First-principles data

With DFT (LDA), we obtain for CrCdO6I (space group P312) (remark: not the ground state; doubtful: the moment doesn't fit the electron count, so bands are partly filled on this k-mesh) a calculated highest occupied to lowest unoccupied eigenvalue gap of 0.000 eV.

With DFT (PBEsol), we obtain for gallium-site beryllium (site 3 of 4) in In4Ga4P3As5 (space group #156) (substituted fraction x = 1/12) a calculated highest occupied to lowest unoccupied eigenvalue gap of 0.000 eV.

With DD-r2SCANH, we obtain for a neutral Zn vacancy (site 3 of 5) in MgCd2Zn5O8 (space group Pm) (32-atom cell) a calculated highest occupied to lowest unoccupied eigenvalue gap of 1.380 eV, a net spin magnetic moment per cell of 2 Bohr magnetons and a maximum local spin moment of 0.604 Bohr magnetons.

Calculations on tellurium-site bismuth (site 2 of 2) in InGa2TeSe2 (space group #156) (substituted fraction x = 1/8) with DFT (LDA) (remark: doubtful: the moment doesn't fit the electron count, so bands are partly filled on this k-mesh) yield a calculated highest occupied to lowest unoccupied eigenvalue gap of 0.000 eV.

With hybrid DFT (HSE06), we obtain for gallium-site platinum in SC16 gallium(III) arsenide (space group #205) (substituted fraction x = 1/32) (remark: doubtful: a missing or small moment may come from starting with too little spin, or none) a calculated highest occupied to lowest unoccupied eigenvalue gap of 0.000 eV.

Calculations on bismuth-site manganese in MgBi2O6 (space group #136) (substituted fraction x = 1/8) with DFT (PBEsol) yield a calculated highest occupied to lowest unoccupied eigenvalue gap of 0.000 eV.

Calculations on Na2FeBr4 (space group #65) with DFT (LDA) yield a calculated highest occupied to lowest unoccupied eigenvalue gap of 0.000 eV.

Calculations on Bi substituting for S in Cu2HgSiS2Te2 (space group C2) (1 in 8) with vdW-DF3-opt1 yield a calculated highest occupied to lowest unoccupied eigenvalue gap of 0.000 eV.

With PBE0-1/3+SOC, we obtain for Cd substituting for Zn in Cu2ZnGeTe4 (space group I-4) (1 in 4) a calculated highest occupied to lowest unoccupied eigenvalue gap of 1.629 eV.

With r2SCAN+rVV10, we obtain for Pb substituting for In (site 3 of 5) in In5P2Sb3 (space group Cm) (1 in 15) a calculated highest occupied to lowest unoccupied eigenvalue gap of 0.000 eV.

With DFT (r2SCAN), we obtain for selenium-site arsenic (site 2 of 2) in Cu2CdSnSSe3 (space group #8) (substituted fraction x = 1/12) a calculated highest occupied to lowest unoccupied eigenvalue gap of 0.000 eV.

With DFT (PBEsol), we obtain for magnesium-site aluminum in antifluorite dimagnesium germanide (substituted fraction x = 1/32) a calculated highest occupied to lowest unoccupied eigenvalue gap of 0.000 eV.

With DFT (LDA), we obtain for arsenic-site tellurium (next to 4 In) in In7GaAs8 (space group #119) (substituted fraction x = 1/16) a calculated highest occupied to lowest unoccupied eigenvalue gap of 0.000 eV.

With DFT (PBEsol), we obtain for germanium-site bismuth in GeSi3 (space group #63) (biaxial ε_∥ = +2.4% on (010), doping level 1/8) a calculated highest occupied to lowest unoccupied eigenvalue gap of 0.000 eV.

Calculations on boron-site nickel in BaBOF3 (space group #14) (substituted fraction x = 1/8) with DD-RSH-CAM yield a calculated highest occupied to lowest unoccupied eigenvalue gap of 8.287 eV, a net spin magnetic moment per cell of 3 Bohr magnetons and a maximum local spin moment of 2.456 Bohr magnetons.

Calculations on CaAsN (space group #11) with hybrid DFT (HSE06) yield a calculated highest occupied to lowest unoccupied eigenvalue gap of 0.029 eV.

With r2SCAN+rVV10, we obtain for CsCl-type ScCo (remark: doubtful: the moment doesn't fit the electron count, so bands are partly filled on this k-mesh) a calculated highest occupied to lowest unoccupied eigenvalue gap of 0.000 eV.

Calculations on selenium-site bismuth (site 2 of 3) in SrPSe3 (space group #14) (substituted fraction x = 1/24) with RS-DDH yield a calculated highest occupied to lowest unoccupied eigenvalue gap of 1.309 eV, a net spin magnetic moment per cell of 1 Bohr magnetons and a maximum local spin moment of 0.320 Bohr magnetons.

With DFT (LDA), we obtain for Au substituting for Si in zinc-blende SiGe (space group F-43m) (25% Au) a calculated highest occupied to lowest unoccupied eigenvalue gap of 0.000 eV.

Calculations on aluminum-site germanium (4-fold site) in C2A (space group #69) (substituted fraction x = 1/8) with RS-DDH yield a calculated highest occupied to lowest unoccupied eigenvalue gap of 2.765 eV, a net spin magnetic moment per cell of 1 Bohr magnetons and a maximum local spin moment of 0.176 Bohr magnetons.

Calculations on a neutral missing arsenic atom (site 2 of 5) in GaAl5As5Sb (space group #156) (48-atom simulation cell) with DFT (r2SCAN) yield a calculated highest occupied to lowest unoccupied eigenvalue gap of 0.000 eV.

With vdW-DF3-opt2, we obtain for chalcopyrite cadmium tin diarsenide a calculated highest occupied to lowest unoccupied eigenvalue gap of 0.021 eV.

With WC, we obtain for a neutral missing selenium atom (site 3 of 3) in Pb8S5Se3 (space group #6) (32-atom simulation cell) a calculated highest occupied to lowest unoccupied eigenvalue gap of 0.119 eV.

Calculations on a neutral missing lutetium atom in LuVNO (space group #123) (32-atom simulation cell) with DFT (r2SCAN) (remark: doubtful: the cell's symmetry or starting geometry may have kept it from a lower structure) yield a calculated highest occupied to lowest unoccupied eigenvalue gap of 0.000 eV.

With hybrid DFT (HSE06), we obtain for selenium-site bromine (site 3 of 3) in antimony(III) selenide (space group #11) (substituted fraction x = 1/24) a calculated highest occupied to lowest unoccupied eigenvalue gap of 0.000 eV.

With PBEsol+D3(BJ), we obtain for stannite Cu2HgSiTe4 (space group #121) a calculated highest occupied to lowest unoccupied eigenvalue gap of 0.080 eV.

With r2SCAN+rVV10, we obtain for aluminum-site rhenium in RuAl2 (space group #139) (substituted fraction x = 1/18) a calculated highest occupied to lowest unoccupied eigenvalue gap of 0.000 eV.

Calculations on tin-site ruthenium in Ruddlesden-Popper dibarium stannate (substituted fraction x = 1/5) with DFT (PBEsol) yield a calculated highest occupied to lowest unoccupied eigenvalue gap of 0.232 eV.

Calculations on Rb2CuF5 (space group P4/mmm) with HISS yield a calculated highest occupied to lowest unoccupied eigenvalue gap of 4.544 eV and a maximum local spin moment of 1.327 Bohr magnetons.

Calculations on a neutral indium-on-antimony antisite defect (site 3 of 4) in In5AsSb4 (space group #8) (30-atom simulation cell) with DFT (PBEsol) yield a calculated highest occupied to lowest unoccupied eigenvalue gap of 0.000 eV.

With DFT (PBEsol), we obtain for Ge23Se (space group P1) (far pair) a calculated highest occupied to lowest unoccupied eigenvalue gap of 0.000 eV.

Calculations on a neutral Se vacancy in Pb3SnS2Se2 (space group Cmmm) (32-atom cell) with PBE0 (remark: doubtful: the step to a band edge, which was taken from another method's bands, may not hold here) yield a calculated highest occupied to lowest unoccupied eigenvalue gap of 0.000 eV.